With r2SCAN on HSE06 geometries, we obtain for a pair made of N incorporated on the C sublattice and F incorporated on the C sublattice in 4H-silicon carbide (space group #186) (4H polytype, charge -1, spin 1/2, on the hexagonal site of C and the quasi-cubic site of C, about C1 symmetry, nucleus: C with 4 Si at 1.85 to 1.88 Å, 1.88 Å from the atom with the most spin) a net spin within the atom's Voronoi cell of 0.043 electrons. Calculations on a Si-site vacancy in disilicon dinitride oxide (Si2N2O) (space group #36) (charge -1, spin 1/2, about C1 symmetry, nucleus: Si with 2 O at 1.66 to 1.81 Å and 3 N at 1.81 to 2.01 Å, part of the defect, 3.55 Å from the atom with the most spin) with r2SCAN on HSE06 geometries (remark: this charge is never the stable one) yield a net spin within the atom's Voronoi cell of 0.000 electrons. Calculations on a pair made of an interstitial C atom and a substitutional Al impurity in silicon-I (charge 0, spin 1/2, about C2v symmetry, nucleus: Si with 3 Si at 2.33 to 2.34 Å and 1 Al at 2.35 Å, 3.51 Å from the atom with the most spin, mean of 2 alike) with DD-PBE0 on HSE06 geometries yield a net spin within the atom's Voronoi cell of 0.038 electrons. Calculations on a pair made of N incorporated on the O sublattice and Ga incorporated on the Si sublattice in quartz (silica) (space group #154) (charge +1, spin 1/2, about C1 symmetry, nucleus: Si with 4 O at 1.58 to 1.73 Å, 2.83 Å from the atom with the most spin) with DD-PBE0 on HSE06 geometries yield a net spin within the atom's Voronoi cell of 0.003 electrons. With HSE06 hybrid DFT, we obtain for Zn incorporated on the Al sublattice in alpha-alumina (space group #167) (charge 0, spin 1/2, about C1 symmetry, nucleus: Al with 6 O at 1.85 to 1.96 Å, 1.89 Å from the atom with the most spin) a net spin within the atom's Voronoi cell of -0.003 electrons, a s-orbital spin population in the atom's PAW sphere of -0.001 electrons, a p-projected spin magnetization within the atom's PAW sphere of -0.002 electrons and an integrated d spin density inside the atomic PAW sphere of -0.001 electrons. Calculations on a pair made of C incorporated on the Si sublattice and C incorporated on the N sublattice in β-silicon nitride (space group #176) (charge 0, spin 1/2, on the N site with 3 Si at a mean 1.73 Å, about Cs symmetry, nucleus: Si with 3 N at 1.72 to 1.75 Å and 1 C at 1.86 Å, 1.86 Å from the atom with the most spin) with HSE06 hybrid DFT yield a net spin within the atom's Voronoi cell of 0.018 electrons, a s-orbital spin population in the atom's PAW sphere of -0.004 electrons, a p-projected spin magnetization within the atom's PAW sphere of -0.005 electrons and an integrated d spin density inside the atomic PAW sphere of 0.010 electrons. With r2SCAN on HSE06 geometries, we obtain for interstitial Hf in monoclinic HfO2 (space group P21/c) (charge +3, spin 1/2, about C1 symmetry, nucleus: Hf with 7 O at 2.06 to 2.19 Å, 3.28 Å from the atom with the most spin) a net spin within the atom's Voronoi cell of 0.006 electrons. Calculations on a pair made of an O-site vacancy and an O-site vacancy in hafnium silicate (HfSiO4) (space group #141) (charge +1, spin 1/2, about C2v symmetry, nucleus: Si with 2 O at 1.66 Å, with the most spin) with r2SCAN on HSE06 geometries yield a net spin within the atom's Voronoi cell of 0.399 electrons. Calculations on a pair made of a vacancy and a substitutional As impurity in diamond (carbon) (charge 0, spin 1/2, about C2h symmetry, nucleus: C with 4 C at 1.52 to 1.55 Å, 2.44 Å from the atom with the most spin, mean of 4 alike) with r2SCAN on HSE06 geometries yield a net spin within the atom's Voronoi cell of 0.015 electrons. Calculations on a Zr-site vacancy in ordered Hf0.5Zr0.5O2 (space group #7) (polar orthorhombic phase, Hf and Zr in alternate (001) planes, charge -3, spin 1/2, about C1 symmetry, nucleus: Hf with 7 O at 2.01 to 2.28 Å, 2.12 Å from the atom with the most spin) with r2SCAN on HSE06 geometries (remark: this charge is never the stable one) yield a net spin within the atom's Voronoi cell of -0.010 electrons. Calculations on a pair made of a Si-site vacancy and a Ge-site vacancy in zinc blende Si0.5Ge0.5 (space group #216) (an ordered alloy, charge +1, spin 1/2, about Cs symmetry, nucleus: Si with 3 Ge at 2.42 to 2.54 Å, 3.65 Å from the atom with the most spin, mean of 2 alike) with HSE06 hybrid DFT yield a net spin within the atom's Voronoi cell of 0.018 electrons, a s-orbital spin population in the atom's PAW sphere of 0.003 electrons and an integrated d spin density inside the atomic PAW sphere of 0.002 electrons. With r2SCAN on HSE06 geometries, we obtain for Cu on Ti's site in rutile TiO2 (space group P42/mnm) (charge -1, spin 1, about D2h symmetry, nucleus: Ti with 6 O at 1.92 to 2.00 Å, 3.54 Å from the atom with the most spin, mean of 4 alike) a net spin within the atom's Voronoi cell of 0.008 electrons. With PBEsol on HSE06 geometries, we obtain for an In-site vacancy in cubic indium phosphide (space group #216) (charge 0, spin 1/2, about Cs symmetry, nucleus: In with 3 P at 2.59 to 2.70 Å and 1 In at 3.09 Å, 3.65 Å from the atom with the most spin, mean of 2 alike) (remark: a lower, rearranged state exists; the state is in doubt) a net spin within the atom's Voronoi cell of 0.059 electrons.